Computed values

At the HSE06 on r2SCAN+rVV10 geometries level, a slab model of the tetragonal HfO2 (110) surface (P42/nmc, free-standing, 6 cation layers) (indexed on a 3.6 × 3.6 × 5.2 Å cell, with 2 HCl taken up on each face per 26 Å² cell) (remark: not checked against measurements; it may have no barrier to the lower form; sensitive to the arrangement of H; only metastable; the k-mesh can miss a band edge) shows a mean ionization potential (IP) of the top and bottom surfaces of 8.68 eV, a χ (mean of both faces) of 3.37 eV and a computed energy gap (counting any surface states) of 5.30 eV. According to r2SCAN+rVV10, a free-standing Hf0.5Zr0.5O2 slab (parent phase: polar orthorhombic Pca21, orientation: (111), cation layers: 5) (polar axis c, Hf and Zr in alternate planes, 1×2 cell, with 1 × (F⁻ added on the positive face and O replaced by F on the negative face) per 91 Å² cell) (remark: the same calculation in HSE06 missed its lab check; the k-mesh can miss a band edge) has an E_vac − E_VBM(bulk) at the positive polar surface of 7.17 eV and an IP (bulk VBM, P⁻ surface) of 7.74 eV. At the HSE06 on r2SCAN+rVV10 geometries level, a free-standing ZrO2 slab (parent phase: non-polar orthorhombic Pbcn, orientation: (100), cation layers: 4) (indexed on a 5.0 × 5.6 × 5.2 Å cell, bare) (remark: not checked against measurements; the Pbcn crystal isn't quite a minimum; the film left that phase as it relaxed, and what it became depends on the search; the k-mesh can miss a band edge) shows a mean ionization potential (IP) of the top and bottom surfaces of 8.40 eV, a χ (mean of both faces) of 3.33 eV and a computed energy gap (counting any surface states) of 5.07 eV.